Calculated properties

| Compound | Case | Functional | Remark | Transition level below conduction band (0/-2) [eV] |
|---|---|---|---|---|
| interstitial oxygen in low-density amorphous InGaZnO4 (5.53 g/cm³) | at a site where it rests at charge 0 as a peroxide ion, with O bonded to Zn at 1.98 Å, In at 2.17 Å, and O bonded to Ga at 1.99 Å, Zn at 2.05 Å, In at 2.57 Å | HSE06 (relaxed in HSE06) | a learned potential made the glass; not checked against measurements, and a related check on crystals missed; the RPA puts such levels lower in energy; one site in one model | 0.92 |